First-principles data

Task: estimate the RPBE + dilute-defect thermodynamics result for Ru2Si (No. 62) (0.2 at.% excess Ru) (remark: the same calculation in r2SCAN missed its lab check on diffusion in compounds; a lower path may exist).
Answer: Q_eff ∥ b (300 °C, Ru antisite-vacancy pair, formation + migration) 4.71 eV, Q_eff ∥ b (300 °C, Si antisite-vacancy pair, formation + migration) 4.66 eV, Q2V,eff (∥ b, 300 °C), E_f,2V + Em,2V 4.77 eV and Ea^eff (Si_i, b axis, 300 °C), formation + migration 4.23 eV